Calculated properties

Q: What does r2SCAN give for MgSc2SnO6 (space group R3)?
A: The Mg RMS displacement per axis at 0 K is 0.050 Å, the Sc RMS displacement per axis at 0 K is 0.040 Å, the Sn RMS displacement per axis at 0 K is 0.030 Å and the O RMS displacement per axis at 0 K is 0.053 Å.